r²SCAN+SOC gives Ti4RuCu (P4/mmm) a calculated electronic band gap of 0.0 eV.